* SrRhSn (P4/nmm), (100) surface, 11.2 Å film: HSEsol electronic density of states near the Fermi level (within about 0.2 eV) 0.373 states/eV per atom
* GdPdSb (P63mc), (10-10) surface, 3.9 Å film: r2SCAN electronic density of states near the Fermi level (within about 0.2 eV) 0.346 states/eV per atom, spin polarization P close to the Fermi level 32.82 %, max. atomic spin moment ms 7.173 Bohr magnetons
* Mg5PdCu4 (No. 123): r2SCAN+SOC electronic density of states near the Fermi level (within about 0.2 eV) 0.327 states/eV per atom
* V8Mo(100) surface (No. 139), 17.9 Å thick: HSE06 electronic density of states near the Fermi level (within about 0.2 eV) 0.921 states/eV per atom
* RhIn2(10-10) surface (No. 189), 19.2 Å thick: HISS electronic density of states near the Fermi level (within about 0.2 eV) 0.326 states/eV per atom
* TaCo(010) surface (No. 63), 4.1 Å thick: SOGGA electronic density of states near the Fermi level (within about 0.2 eV) 1.462 states/eV per atom
* TaW5Mo4 (No. 123): HSE06 (remark: doubtful) electronic density of states near the Fermi level (within about 0.2 eV) 0.374 states/eV per atom
* BeCu (Pm-3m): r2SCAN+D4 electronic density of states near the Fermi level (within about 0.2 eV) 0.232 states/eV per atom, average band velocity magnitude at EF 11.82 10⁵ m/s